| Compound | Symmetry | System | Theory | Remark | Result |
|---|---|---|---|---|---|
| Si4O5N2 film on the Si(001) substrate | - | Si atom (bonded to 1 S at 2.13 Å and 3 Si at 2.31 to 2.34 Å; bonded to the added S; 1.3 Å into the Si from the interface) at a Si dangling bond (backed by three Si, a model of the Pb1 centre) with added SH (charge 0; 0.4 Å into the Si from the interface) in a stack | r²SCAN ΔSCF on HSE06 geometries | atoms' shifts narrowly missed their lab check; one small model of the interface; the frozen core made Si's shifts 12% too large in test molecules | silicon 2p core-electron binding energy relative to its average inside the Si with the defect absent 0.23 eV |
| monoclinic ZrO2 | P21/c | Si on Zr's site next to Ti on Zr's site, charge 0, atom: Si with 4 O at 1.64 to 1.71 Å and 1 Ti at 2.87 Å, part of the defect | r²SCAN ΔSCF | such values missed their lab check; the frozen core may make Si's shifts 10 to 20% too large | Si 2p BE shift referenced to the silicon-on-zirconium defect with charge 0 -0.09 eV; Si 2p initial-state CLS vs. Si_Zr (q = 0) -0.07 eV; Si 2p XPS shift due to final-state effects (referenced to silicon substituting for zirconium in the 0 charge state) -0.02 eV |
| HfO2/SiO2 bilayer on (001)-oriented Si0.75Ge0.25 epitaxially strained to the Si lattice | - | Si atom (bonded to 1 O at 1.66 Å, 2 Ge at 2.35 to 2.36 Å and 1 Si at 2.42 Å; bonded to the added O; 0.7 Å into the Si0.75Ge0.25 from the Si0.75Ge0.25/SiO2 interface at the channel's lower face) at a Si dangling bond (backed by two Ge and one Si) with added OH (charge 0; 0.3 Å into the amorphous SiO2 from the Si0.75Ge0.25/SiO2 interface at the channel's lower face) in a stack | PBEsol ΔSCF on HSE06 geometries | atoms' shifts narrowly missed their lab check; one small model of the interface; the alloy is an ordered stand-in; the frozen core made Si's shifts 12% too large in test molecules | Si 2p BE shift vs. the same atom without the defect 0.74 eV; initial-state contribution to the Si 2p core-level shift relative to the same atom without the defect 0.63 eV; core-hole screening contribution to the Si 2p shift with respect to the same atom in the absence of the defect 0.11 eV |
| HfO2/SiO2 gate stack on Si(001) | - | Si atom (bonded to 4 O at 1.61 to 1.63 Å; 3.0 Å from the defect's centre; 1.1 Å into the amorphous SiO2 from the SiO2/HfO2 interface nearest the channel's upper face) at an O vacancy (charge 0; 0.9 Å into the amorphous SiO2 from the SiO2/HfO2 interface nearest the channel's upper face) in a stack | HSE06 ΔSCF | atoms' shifts narrowly missed their lab check; one small model of the interface; includes a wider rearrangement of the stack; its carriers may lie in a trap of the stack's own; atoms move off their sites; a lower structure may be missing; the frozen core made Si's shifts 12% too large in test molecules; includes this model's interface dipole; not converged with the cell's size | silicon 2p core-electron binding energy relative to its average inside the Si with the defect absent 3.68 eV |